Simulation summary

crystal & system & method & remark & result \\
\hline
wurtzite CoO(0001) with 5.7 bridging OH per nm² (a model of native cobalt oxide) & reaction [C2H5O]* + Ru(tmm)(CO)3 → [C2H5O]Ru(tmm)(CO)2* + CO (Ru(tmm)(CO)3 = tricarbonyl(trimethylenemethane)ruthenium) at a full inhibitor layer of ethanol (bound by EtOH + OH* → C2H5O* + H2O; 5.7 per nm²), less one molecule per cell,, at a gas pressure of 10 Pa, in a 1.40 nm² simulation cell & transition-state theory on rev-vdW-DF2//r²SCAN+rVV10 & not checked against measurements; from a constrained structure, not a true saddle; other bonds change too; the final products' energy is unknown; this method nearly closes the oxide's gap; with estimated vibrations & log10 of the net rate per site in s⁻¹, ignoring competing reactions (150 °C) -37.3; log10 of the net rate per site in s⁻¹, ignoring competing reactions (250 °C) -30.3; log10 of the net rate per site in s⁻¹, ignoring competing reactions (350 °C) -25.5 \\
β-phase Si3N4(0001) covered by 6.0 OH and 6.0 NH per nm² & reaction O-H* + Ru(C6H6)(chd) → O-Ru(chd)(C6H6·H)* (Ru(C6H6)(chd) = (benzene)(1,3-cyclohexadiene)ruthenium), at a gas pressure of 10 Pa, in a 1.50 nm² simulation cell & transition-state theory on optB88-vdW//r²SCAN+rVV10 & r2SCAN+rVV10 missed its lab check on sticking probabilities; a lower path may exist; the product can fall back, so it assumes a further step that takes 1 s; the slab has a lower form; with estimated vibrations & log10 of the net rate per site in s⁻¹, ignoring competing reactions (150 °C) -17.4; log10 of the net rate per site in s⁻¹, ignoring competing reactions (250 °C) -17.0; log10 of the net rate per site in s⁻¹, ignoring competing reactions (350 °C) -16.6; log10 of the net rate per site in s⁻¹, ignoring competing reactions (450 °C) -16.4 \\
hydroxylated monoclinic ZrO2(-111) facet bearing 4.5 bridging OH groups per square nanometer & reaction O-H* + Ru(acac)3 → O-Ru(acac)2* + Hacac (Ru(acac)3 = tris(acetylacetonato)ruthenium), at a gas pressure of 10 Pa, in a 1.33 nm² simulation cell & transition-state theory on rev-vdW-DF2//r²SCAN+rVV10 & this method missed its lab check on sticking probabilities; a lower, reacted state exists; an upper limit; crowded by its periodic images & log10 of the net rate per site in s⁻¹, ignoring competing reactions (150 °C) -3.8; log10 of the net rate per site in s⁻¹, ignoring competing reactions (250 °C) -3.9; log10 of the net rate per site in s⁻¹, ignoring competing reactions (350 °C) -4.0; log10 of the net rate per site in s⁻¹, ignoring competing reactions (450 °C) -4.0 \\
Si0.5Ge0.5(100)-(2×1):H (1 H per dimer atom) & reaction Si-H* + GeCl4 → Si-Cl* + GeHCl3, at a gas pressure of 10 Pa, in a 1.22 nm² simulation cell & transition-state theory on HSE06-D3(BJ)//r²SCAN+rVV10 & r2SCAN+rVV10 missed its lab check on sticking probabilities; one random arrangement of the alloy; with estimated vibrations & log10 of the net rate per site in s⁻¹, ignoring competing reactions (150 °C) -9.8; log10 of the net rate per site in s⁻¹, ignoring competing reactions (250 °C) -7.8; log10 of the net rate per site in s⁻¹, ignoring competing reactions (350 °C) -6.4; log10 of the net rate per site in s⁻¹, ignoring competing reactions (450 °C) -5.4 \\